The reaction ZrI2* + F* + HI(g) → ZrI3* + HF(g) at the added Zr atom (originally bonded to 6 F) on (100) surface of β-ZrF₄ with one ZrF₄ unit added (1.54 nm² cell) was studied in ωB97M-V//r2SCAN+rVV10 (remark: not checked against measurements), where its reaction energy of ligand uptake equals 0.45 eV.